First-principles data

With PBE, we obtain for nickeline (NiAs) (P6<sub>3</sub>/mmc) (on the lattice of MnAs) a density of states within about 0.2 eV of the Fermi level of 0.555 states/eV per atom, a mean Fermi velocity of 5.675 10⁵ m/s and a largest spin moment on one atom of 0.000 μB.

With AM05+SOC, we obtain for Ni1 Pd1 Si1 (P3m1) (+1.5% uniaxial strain along [1-100]) a density of states within about 0.2 eV of the Fermi level of 0.507 states/eV per atom.

Calculations on A15 Mo<sub>3</sub>Al with LDA (VWN) yield a density of states within about 0.2 eV of the Fermi level of 0.441 states/eV per atom.

With PBE, we obtain for Co1 Fe2 Mn1 (Pmmm) (-2.25% uniaxial strain along [100]) a density of states within about 0.2 eV of the Fermi level of 0.939 states/eV per atom, a mean Fermi velocity of 2.624 10⁵ m/s, a spin polarisation near the Fermi level of 53.96 %, a largest spin moment on one atom of 2.497 μB, an energy relative to the unstrained cell of 3.016 meV/atom and a uniaxial stress, positive in tension of -4.092 GPa.

With PBE+rVV10L, we obtain for Co3 Ru3 Ta2 (Pmmm) a density of states within about 0.2 eV of the Fermi level of 1.067 states/eV per atom.

Calculations on MgCuSn (F-43m) with SCAN yield a density of states within about 0.2 eV of the Fermi level of 0.328 states/eV per atom and a mean Fermi velocity of 10.28 10⁵ m/s.

Calculations on As1 Br1 Mo1 (P-6m2) with rVV10 yield a density of states within about 0.2 eV of the Fermi level of 0.976 states/eV per atom, a shear modulus (Hill average) of 17.29 GPa, a Young's modulus (Hill average) of 46.45 GPa, an elastic constant C11 of 97.77 GPa, an elastic constant C12 of 59.04 GPa and an elastic constant C13 of 29.00 GPa.

With rev-vdW-DF2, we obtain for Mo1 Re1 Te4 (P-6m2) a density of states within about 0.2 eV of the Fermi level of 0.623 states/eV per atom, a spin polarisation near the Fermi level of 13.74 % and a largest spin moment on one atom of 0.337 μB.

With LDA, we obtain for Ag1 Li2 Sn1 (F-43m) a density of states within about 0.2 eV of the Fermi level of 0.251 states/eV per atom and a mean Fermi velocity of 10.46 10⁵ m/s.

Calculations on hexagonal antiperovskite NaBa<sub>3</sub>N with r2SCAN (remark: doubtful) yield a density of states within about 0.2 eV of the Fermi level of 0.681 states/eV per atom.

Calculations on Pt1 Si2 Zr1 (Pmn2<sub>1</sub>) with PBE yield a density of states within about 0.2 eV of the Fermi level of 0.278 states/eV per atom.

Calculations on Mo6 Pb1 Sn1 (Pm-3) (on the lattice of Nb6PbSn) with SCAN yield a density of states within about 0.2 eV of the Fermi level of 0.668 states/eV per atom.

With r²SCAN+D3(BJ), we obtain for Pt1 Se2 Te2 V1 (Pm) (remark: doubtful) a density of states within about 0.2 eV of the Fermi level of 0.205 states/eV per atom and a spin polarisation near the Fermi level of 46.42 %.

With LDA, we obtain for TiNiGe2 (Pmn21) (-2.25% biaxial strain in the (001) plane) a density of states within about 0.2 eV of the Fermi level of 0.384 states/eV per atom, an energy relative to the unstrained cell of 12.06 meV/atom and a mean in-plane stress, positive in tension of -6.616 GPa.

With rSCAN, we obtain for Al1 Hf1 (P4/mmm) (on the lattice of TiAl) a density of states within about 0.2 eV of the Fermi level of 0.652 states/eV per atom and a mean Fermi velocity of 5.691 10⁵ m/s.

Calculations on Rh1 Si1 (P2<sub>1</sub>/c) (-1.5% biaxial strain in the (100) plane) with PBE (remark: doubtful) yield a density of states within about 0.2 eV of the Fermi level of 0.075 states/eV per atom and an energy relative to the unstrained cell of 7.391 meV/atom.

With PBEsol, we obtain for rock-salt InN (Fm-3m) (+2.4% biaxial strain in the (001) plane, other dimensions held) (remark: doubtful) a density of states within about 0.2 eV of the Fermi level of 0.024 states/eV per atom.

Calculations on ordered Mg<sub>0.5</sub>Zn<sub>0.5</sub>Cu<sub>3</sub> (P4/mmm) with PBEsol yield a density of states within about 0.2 eV of the Fermi level of 0.293 states/eV per atom.

Calculations on CrB-type WB with LAK yield a density of states within about 0.2 eV of the Fermi level of 0.352 states/eV per atom and a mean Fermi velocity of 7.285 10⁵ m/s.

With PBE+D3(BJ), we obtain for TaMoSe4 (P-6m2) (+2% uniaxial strain along [11-20]) a density of states within about 0.2 eV of the Fermi level of 0.437 states/eV per atom.

Calculations on Hf1 S1 Te1 (P3m1) (-1% uniaxial strain along [11-20]) with LDA yield a density of states within about 0.2 eV of the Fermi level of 0.256 states/eV per atom and a mean Fermi velocity of 4.110 10⁵ m/s.

Calculations on Mo4 Ta1 Ti1 W2 (R-3m) (-0.5% biaxial strain in the (0001) plane) with PBEsol yield a density of states within about 0.2 eV of the Fermi level of 0.605 states/eV per atom, an energy relative to the unstrained cell of 0.964 meV/atom and a mean in-plane stress, positive in tension of -1.820 GPa.

Calculations on Al2 Eu1 Si2 (P-3m1) (+0.5% uniaxial strain along [0001]) with PBE (remark: doubtful) yield a density of states within about 0.2 eV of the Fermi level of 0.627 states/eV per atom and a spin polarisation near the Fermi level of 77.03 %.

Calculations on C1 Mo1 N1 Nb1 (P3m1) with WC yield a density of states within about 0.2 eV of the Fermi level of 0.310 states/eV per atom and a mean Fermi velocity of 3.339 10⁵ m/s.

With r2SCAN, we obtain for Hf1 N3 Ti1 V1 (P3m1) (on the lattice of HfTiNbN3) a density of states within about 0.2 eV of the Fermi level of 0.531 states/eV per atom.

Calculations on CuGaO2 (P63/mmc) (on the lattice of CuInO2) with PBEsol (remark: doubtful) yield a density of states within about 0.2 eV of the Fermi level of 0.066 states/eV per atom.

Calculations on S3 Se1 Sn1 W1 (P3m1) (-1% biaxial strain in the (0001) plane) with vdW-DF-cx yield a density of states within about 0.2 eV of the Fermi level of 0.287 states/eV per atom.

With PBEsol, we obtain for As1 Ga4 N2 P1 (Pm) (+0.8% biaxial strain in the (010) plane) a density of states within about 0.2 eV of the Fermi level of 0.114 states/eV per atom, an energy relative to the unstrained cell of 1.322 meV/atom and a mean in-plane stress, positive in tension of 1.646 GPa.

Calculations on Cu1 Ge1 O2 (P4/nmm) with LDA yield a density of states within about 0.2 eV of the Fermi level of 0.277 states/eV per atom.

Calculations on Ga1 Mg2 Tl1 (F-43m) with PBEsol+D3 yield a density of states within about 0.2 eV of the Fermi level of 0.391 states/eV per atom.

With PBEsol, we obtain for tetrataenite (NiFe) a density of states within about 0.2 eV of the Fermi level of 0.627 states/eV per atom, a mean Fermi velocity of 4.506 10⁵ m/s, a spin polarisation near the Fermi level of -30.43 % and a largest spin moment on one atom of 2.523 μB. Measurements on Fe0.5Ni0.5 (alloy, Fm-3m) find an ordered moment of 2.54 μB (single crystal, for Fe, 300 K, disordered, neutron scattering).

Calculations on Cd4SSeTe2 (Pmm2) with r²SCAN+rVV10 (remark: doubtful) yield a density of states within about 0.2 eV of the Fermi level of 0.116 states/eV per atom.